DFT results

According to PBEsol on HSE06 geometries, P on Si's site in alpha-quartz SiO2 in P3221 (charge 0, spin 1/2, about C2 symmetry, nucleus: O with 1 P at 1.59 Å and 1 Si at 1.63 Å, 1.59 Å from the atom with the most spin, mean of 2 alike) (remark: this charge is never the stable one) has an isotropic ¹⁷O hyperfine coupling a of -24.4 MHz, an axial ¹⁷O hyperfine coupling b (A∥ = a + 2b) of -4.47 MHz, a quadrupole coupling eQVzz/h of ¹⁷O of -7.35 MHz and a net spin on the atom (in its Voronoi cell) of 0.029 electrons.
According to HSE06 hybrid DFT, Sn on Hf's site in monoclinic HfO2 in P21/c (charge -1, spin 1/2, about C1 symmetry, nucleus: O with 3 Hf at 2.11 to 2.18 Å, 2.51 Å from the atom with the most spin) (remark: this charge is never the stable one) has an isotropic ¹⁷O hyperfine coupling a of -36.5 MHz, an axial ¹⁷O hyperfine coupling b (A∥ = a + 2b) of -6.35 MHz, a quadrupole coupling eQVzz/h of ¹⁷O of 1.15 MHz, a field-gradient asymmetry η of 0.66, a net spin on the atom (in its Voronoi cell) of 0.051 electrons and a net s spin on the atom (in its PAW sphere) of 0.004 electrons.